Calculated properties

compound  symmetry  system  experiment  functional  remark  result
MnCo2Pd  P4mm  -  -  PET-OMat-S (machine-learned potential)  without LO-TO splitting  highest phonon wavenumber at q = 0 (without LO–TO splitting) 252 1/cm
CoAu2CuSn2  Immm  -  -  PBEsol+SOC  not the ground state  net magnetic moment μ 0.14 μB/atom
PtSiTi  P6$_3$mc, no. 186  -  -  AM05  -  N(E) within ~0.2 eV of E$_F$ 0.338 states/eV per atom; energy relative to the F$\bar{4}$3m phase -19.29 meV atom⁻¹
AgGaTe$_4$Zn$_2$  I$\bar{4}$2m, no. 121  -  -  SG4  -  compression modulus 50 GPa
BiCsKRb  F$\bar{4}$3m, no. 216  -  -  DFT-PBEsol  -  volume 43.1 Å3/atom
CaLa$_2$Se$_4$  Fd$\bar{3}$m, no. 227  -  -  PBEsol+D3  doubtful: it includes the strain energy of another functional's geometry  formation energy from the elements -1.91 eV per atom
GaPt$_2$Zn  I4/mmm, no. 139  -  -  PET-OMat-S (machine-learned potential)  -  lowest q = 0 optical phonon frequency ν$_{opt}$ (minus sign if imaginary) 37.62 1/cm
RbK2ScBr6  R3  -  -  MACE-MPA-0 (machine-learned potential)  -  volume 39.7 Å3/atom
MgCd3S2Se2  Fmm2  -  -  DFT-r2SCAN  -  hole effective mass m$_h$* harmonically averaged over directions 0.415 mₑ
GeHf$_2$O$_8$Sn  I$\bar{4}$m2, no. 119  -  -  r²SCAN+D3(BJ)-ATM  -  average ε$_∞$ 4.183; static refractive index n(0) averaged over directions 2.045; birefringence Δn (n$_e$ − n$_o$) 0.140
O$_2$S$_3$Sb$_2$Sr$_2$  C2/m, no. 12  -  -  DFT (LDA)  -  CBM effective mass 0.35 mₑ
OScY$_3$  Pm$\bar{3}$m, no. 221  -  -  PET-OMAD-S (machine-learned potential)  -  compression modulus 68 GPa
Cu$_2$InW  P4/mmm, no. 123  -  -  DFT-HSE06  without LO-TO splitting  highest phonon wavenumber at q = 0 (without LO–TO splitting) 208 1/cm
RhAsTe  P213  -  -  DFT (LDA)  doubtful  static relative permittivity 31.0
Fe$_2$IrRuSn$_4$Sr$_2$  C222, no. 21  -  -  HSEsol  doubtful  volume 21.9 Å3/atom
La$_2$MgY  P4mm, no. 99  -  -  DFT-PBEsol  -  elastic stiffness coefficient c$_{13}$ 28.82 GPa; elastic stiffness coefficient c$_{33}$ 41.81 GPa; elastic stiffness coefficient c$_{44}$ 34.92 GPa; ν (Hill average) 0.237; v$_L$ (polycrystal) 3.416 km s⁻¹; transverse acoustic velocity v$_T$ in polycrystalline form 2.006 km s⁻¹
orthorhombic tungstic oxide  Pbcn, no. 60  uniaxial strain ε = +1% along [100]  unstrained WO3 (P21/c): smallest direct gap = 3.5 eV (direct optical gap, photoelectrochemical)  BEEF-vdW  -  calculated lowest direct band-gap energy E$_{dir}$ 1.723 eV
Pd3Ni3Cu2AuIn3  P-1  -  -  SevenNet-0 (machine-learned potential)  doubtful: it relaxed to a cell whose proportions differ from the given one's by over 8%  compression modulus 140 GPa
B20 RuGe  P213  +0.75% biaxial strain in the (111) plane  -  DFT-PBEsol  -  strain energy 1.940 meV atom⁻¹; mean in-plane stress σ$_∥$ (positive = tensile) 2.911 GPa
BaNbO$_6$Ta  Cm, no. 8  uniaxial strain ε = +1.5% along [001]  -  DFT (LDA)  -  strain energy 1.485 meV atom⁻¹; σ (uniaxial, tension positive) 2.033 GPa
tin(IV) selenide  Fd$\bar{3}$m, no. 227  -  SnSe2 (P-3m1): formation enthalpy = -121.34 kJ/mol  mBEEF  -  formation energy from the elements -0.31 eV per atom
Al$_2$In$_2$NP$_3$  Pmm2, no. 25  -  -  DFT-r2SCAN  without LO-TO splitting  highest phonon wavenumber at q = 0 (without LO–TO splitting) 490 1/cm
AlCaF$_6$  Fm$\bar{3}$m, no. 225  uniaxial strain ε = +0.75% along [111]  -  DFT-r2SCAN  -  lowest q = 0 optical phonon frequency ν$_{opt}$ (minus sign if imaginary) 37.36 1/cm
Pt$_2$S$_8$Se$_2$Sn$_3$  P3m1, no. 156  -  -  HSE06+D3(BJ)  without LO-TO splitting  highest phonon wavenumber at q = 0 (without LO–TO splitting) 378 1/cm